DFT results

Nb2ScB4 (No. 71) by DFT-PBEsol => elastic Debye temperature 884.9 K
cotunnite-type CaH2 (Pnma) by DFT-PBEsol => elastic Debye temperature 605.8 K
IrRuMo4W2 (No. 47) by DFT-PBEsol => elastic Debye temperature 396.5 K
Al2CoFe5V4 (No. 139) by MACE-MPA-0 (machine-learned potential) => elastic Debye temperature 480.0 K